Bi on La's site in hexagonal La2O3 (P-3m1) (net spin 1 μB at charge -1 and 0 μB at charge -2) was studied in hybrid DFT (HSE06) (remark: one charge is never the lowest (negative U); the same atoms are lower as another defect), where its mass-weighted structural difference ΔQ = (Σ mi ΔR_i²)^½ between charge states -1 and -2 equals 5.00 amu^½ Å and its maximum atomic displacement between charge states -1 and -2 equals 0.30 Å.
The ligand transfer F* + HBr → Br* + HF, which hands Br to a top Al atom (originally bonded to 2 O and 2 F) on fluorinated (0001)-oriented alpha-phase Al2O3, fluorine areal density 10.2×10¹⁴ cm⁻² (1.37 nm² surface cell) was studied in RPBE//r2SCAN+rVV10 (remark: not checked against measurements; the starting site has a lower form), where its reactant adsorption energy before reaction (negative means binding) equals 0.20 eV and its overall reaction energy, separated reactants to separated products equals 0.27 eV.
interstitial O near the interface of Hf0.5Zr0.5O2/SiO2 on Si(001) (0.6 Å into the Si from interface 1, the upper (001) face of Si against SiO2, bonded to 2 Si at charge 0, Fermi level at the VBM of Si, against O2 molecules) was studied in hybrid DFT (HSE06) (remark: one site in one model; the defect moves or rebonds away from this site; not converged with the cell's size; not checked against measurements), where its formation energy of the 0 charge state equals -4.43 eV.
Within PW6B95-D3(BJ)//ωB97X-D3(BJ), the gas-phase ligand exchange Ru(CH2CHCH2)2(cod) + AlCl3 ⟶ Ru(CH2CHCH2)Cl(cod) + Al(CH2CHCH2)Cl2 (cod: 1,5-cyclooctadiene) (remark: not checked against measurements) is found to have a reaction enthalpy ΔHr (298 K) of 118.8 kJ mol⁻¹.
a freestanding (001)-oriented antipolar Pbca ZrO2 thin film with a thickness of 6 cation layers (indexing cell: 10.1 × 5.3 × 5.1 Å, surfaces: bare, defects per 53 Å² cell: 1 Sr_Zr and 1 V_O, dopant position: outermost cation layer) was studied in one-shot HSE06 on r2SCAN+rVV10 orbitals and geometries (remark: not checked against measurements), where its energy to dissolve NaCl-structure SrO in the host and precipitate monoclinic ZrO2 equals -1.140 eV per Sr.
Bi/Cu(111) (single adatom, B step, triangular microfacet) was studied in r2SCAN+rVV10, where its nearest-neighbour distance to Cu at the foot of the step equals 2.70 Å, its Bader atomic charge at the step foot equals 0.11 e and its absolute value of the Hirshfeld magnetic moment at the step's foot equals 0.00 μ_B.
Within B2GP-PLYP-D3(BJ)//ωB97X-D3(BJ), the gas-phase dissociative electron attachment e⁻ + YH(NEtMe)2 → YH(NEtMe) + NEtMe⁻ (remark: not checked against measurements) is found to have a thermochemical onset at 0 K of 3.16 eV.
Within r2SCAN with HSE06 band edges + a polaron self-interaction correction, Cu_In in indium aluminum arsenide (InAl3As4) (P-43m, #215) (ordered alloy, chemical potentials referenced to the elemental phases) (remark: not checked against measurements) is found to have a formation energy with the Fermi level at midgap of 1.66 eV and an energetically most favorable charge state, Fermi level halfway between VBM and CBM of -1 e.
the surface reaction Ta(CH3)3Cl2_ad → Ta(CH2)(CH3)2Cl2_ad + H_ad on Al-terminated Al3Ta(110) in the presence of 17.9 coadsorbed Ta per nm² (surface cell area 1.4 nm²) was studied in rev-vdW-DF2 (remark: this method missed its lab check on clean surfaces' barriers), where its TS energy vs. gas-phase reactant equals -5.25 eV.
F_i-Mg_Si in 4H-silicon carbide (4H polytype, charge +1, spin 1, on the quasi-cubic site of Si, about Cs symmetry, nucleus: Mg with 1 F at 1.78 Å, 4 C at 2.03 to 2.23 Å and 3 Si at 2.55 to 2.58 Å, part of the defect, 2.12 Å from the atom with the most spin) was studied in DD-PBE0 on HSE06 geometries, where its ²⁵Mg NQCC equals 5.14 MHz and its integrated spin magnetization in the atom's Voronoi volume equals 0.087 electrons.
Intact adsorbed Mo(C6H6)2 on Ru(0001), with a quarter layer of O in hcp hollows (2×2) (coverage 0.99 per nm²) was studied in r2SCAN on r2SCAN+rVV10 geometries (remark: partly dissociated, with a bond stretched by over 18%; at best metastable, as a reacted form is lower; a bond of the surface opens), where its WF after adsorption equals 3.68 eV.
Within r2SCAN+rVV10, one Ar atom in hydrogenated amorphous silicon carbonitride (SiCN:H) with 21% H (modelled as Si46N32C26H28) (at one cell's bottleneck, in a ring of 10 Si, 6 C and 4 N atoms, centred 1.69 Å from the nearest atom of the undisturbed glass, closest contact Ar to H 2.24 Å) (remark: not checked against measurements; the glass is a bond-switching model) is found to have an activation energy of permeability (peak of the lowest-barrier path across the glass, gas-phase reference) of 0.82 eV, a bottleneck energy of the easiest diffusion path through the glass, relative to the most stable site of 1.00 eV and a ZPE correction to the activation energy of permeation of 0.02 eV.
Within r2SCAN on HSE06 geometries, Ta_Hf-Lu_Hf in monoclinic hafnium oxide (P2_1/c, #14) (charge -1, spin 1/2, about C1 symmetry, nucleus: Lu with 7 O at 2.15 to 2.35 Å, part of the defect, 3.3 Å from the atom with the most spin) (remark: the isotropic part lacks core polarization) is found to have a ¹⁷⁵Lu isotropic hyperfine coupling constant A_iso of 9.79 MHz and an anisotropic ¹⁷⁵Lu hyperfine constant b (A∥ = a + 2b) of 0.63 MHz.
Within PBEsol + harmonic transition-state theory on rescaled r2SCAN geometries and vibrations, Cl_i migration in titanium aluminum nitride (TiAlN2) (I4_1/amd, #141) (direction of highest diffusivity, parallel to the (001) plane, at equilibrium Cl replaces one N and pushes it off its site) (remark: not checked against measurements; the small cell strains the interstitial, raising its energy; the small cell strains the saddle, raising its energy; a lower path may have been missed; most of the impurity would be trapped at vacancies, so a measured diffusivity would be lower) is found to have a log₁₀[D(100 °C)/(m² s⁻¹)] of -56.1, a log₁₀[D(400 °C)/(m² s⁻¹)] of -34.5, a log₁₀[D(800 °C)/(m² s⁻¹)] of -24.5, an activation energy for diffusion from the Arrhenius slope at 400 °C of 3.59 eV and a log₁₀ of the diffusivity prefactor in m²/s at 400 °C of -7.6.
Si(OSiH3)3–OH + H2O (aqueous Si–O cleavage assisted by H2SO4, SiO2 cluster model) (1 M pre-complexed etchant, +3 explicit H2O, associative route) was studied in LC-ωPBE-D3(BJ)/SMD//B3LYP-D4 (remark: this method missed its lab check), where its Gibbs energy change ΔG for forming the prereaction complex from the separated reactants at 25 °C equals 21.0 kJ mol⁻¹, its Gibbs energy of activation for TS1 measured from the separated reactants (Si-O formation and H transfer, 25 °C) equals 71.3 kJ mol⁻¹, its G_rel of the intermediate (adduct, 25 °C, separated reactants as reference) equals 65.6 kJ mol⁻¹, its G(TS2) − G(separated reactants) for Si–O bond breaking with H transfer at 25 °C equals 73.1 kJ mol⁻¹ and its ΔG of the product complex vs. separated reactants (25 °C) equals 19.9 kJ mol⁻¹.
vapor-phase SiCl2 insertion into a bond of W(CH3)6 producing W(SiCl2CH3)(CH3)5 was studied in r2SCAN-D4//ωB97X-D3(BJ) (ωB97X-V for some structures) (remark: the same calculation in ωB97M-V missed its lab check on activation energies), where its 298 K activation enthalpy for the singlet channel measured from the separated-reactant asymptote equals -9.9 kJ mol⁻¹.
An ordered substitutional alloy with V occupying 1/16 of the W sites in tungsten (Im-3m, #229) (charge-neutral W15V cell with Pm-3m symmetry, uniaxial tensile loading along [100], all other stress components relaxed to zero) was studied in DFT (r2SCAN), where its dilatation at 1% applied strain in tension equals 0.5 %, its dilatation at 2.5% applied strain in tension equals 1.2 %, its dilatation at 5% applied strain in tension equals 2.3 %, its dilatation at 7.5% applied strain in tension equals 3.3 %, its dilatation at 10% applied strain in tension equals 4.2 % and its dilatation at 12.5% applied strain in tension equals 4.8 %.
An O atom (bonded to C and Hf; accepting an H bond from O; one of 2 alike) of intact adsorbed Hf(OMe)4 on monoclinic ZrO2(-111) hydroxylated to 4.5 bridged OH groups/nm² (θ = 0.75 nm⁻²) was studied in r2SCAN ΔSCF on r2SCAN+rVV10 geometries (remark: its lab check passed, but had no case like this; a bond of the surface opens), where its O 1s binding energy (referenced to the vacuum level of the adsorbate-free surface, calibrated to one measured line) equals 535.69 eV, its ΔBE(O 1s) vs. the substrate peak equals 1.03 eV, its initial-state contribution to the O 1s core-level shift relative to the substrate peak equals 0.02 eV and its final-state (screening) contribution to the O 1s binding energy shift from the substrate line equals 1.01 eV.
Within r2SCAN molecular dynamics, one impact of a neutral 25 eV Ar atom on α-cristobalite SiO2(101) with 4.9 single silanols per nm² (incident along the normal, on a line that passes 0.60 Å from H 0.1 Å above the top and 1.31 Å from O 0.3 Å below the top, slab at 0 K, depths below the host's highest atom, negative above it) (remark: one trajectory, not a mean) is found to have a depth of the projectile at t = 33.9 fs of 0.16 Å, a depth of the projectile at t = 42.4 fs of 0.73 Å, a depth of the projectile at t = 63.4 fs of 1.80 Å, a depth of the projectile at t = 94.3 fs of 2.92 Å, a depth of the projectile at t = 137.4 fs of 4.07 Å and a depth of the projectile at t = 218 fs of 3.93 Å.
Within hybrid DFT (HSE06), Cr_i-Au_Si in silicon (charge 0, spin 3/2, about C3v symmetry, nucleus: Si with 4 Si at 2.32 to 2.35 Å, 4.83 Å from the atom with the most spin, mean of 3 alike) (remark: may be spin-contaminated; sensitive to the k-mesh) is found to have an integrated spin magnetization in the atom's Voronoi volume of 0.000 electrons, an integrated s spin density inside the atomic PAW sphere of 0.002 electrons, a local p-channel spin population (PAW-sphere projection) of -0.005 electrons and a d-projected spin magnetization within the atom's PAW sphere of 0.001 electrons.
The reaction Ni* + Htfac(g) → Ni(tfac)* + 0.5 H2(g) (tfac = trifluoroacetylacetonate) at the added Ni atom (originally bonded to 3 Ni) on Ni(111) (one adatom) (1.30 nm² surface cell) was studied in rev-vdW-DF2//r2SCAN+rVV10 (remark: not checked against measurements), where its ligand uptake energy (negative = exothermic) equals -1.36 eV.
Within r2SCAN + T-matrix and Boltzmann transport, Na_In in indium gallium zinc oxide (R3m, #160) (ordered supercell, charge state 0, 1E+20 defects/cc, isotropic average) (remark: this method missed its lab check; the real, disordered material conducts heat much less well) is found to have a LTC at room temperature with the defect modelled solely by its mass difference ΔM of 22.3 W/m-K and a κ_lat at room temperature with the defect modeled as a pure force-constant perturbation of 15.6 W/m-K.
Within DFT (r2SCAN), O on As's site next to interstitial H in zinc-blende AlAs (F-43m) (charge +2, Cs symmetry, local vibrational mode: the 2nd highest of 7, a bend or wag of H across its bond to O) is found to have a deuterium isotopic shift Δν in the harmonic approximation (D substituted for the defect H) of -291.6 cm-1, a harmonic frequency ratio r = ω(H)/ω(D) for deuterium substitution of the defect's hydrogen of 1.369 and a ν_harm(¹⁸O) − ν_harm(¹⁶O) for isotopic substitution of the defect O of -2.7 cm-1.
Within ωB97M-V/SMD//B3LYP-D4, Si(OH)3–OSi(OH)2F + H2O (aqueous Si–O cleavage assisted by H3PO4, SiO2 cluster model) (with 3 extra explicit water molecules and 1 M etchant, via an associative route) (remark: this method missed its lab check) is found to have a Gibbs energy change ΔG for forming the prereaction complex from the separated reactants at 25 °C of 5.7 kJ mol⁻¹, a relative Gibbs energy of TS1 (Si-O formation, 25 °C, separated reactants taken as zero) of 59.5 kJ mol⁻¹, a G_rel of the intermediate (adduct, 25 °C, separated reactants as reference) of 58.2 kJ mol⁻¹, a free energy of the second transition state (Si–O bond breaking and 2 hydrogen transfers) with respect to the isolated reactants at 25 °C of 66.9 kJ mol⁻¹ and a ΔG of the product complex vs. separated reactants (25 °C) of 24.1 kJ mol⁻¹.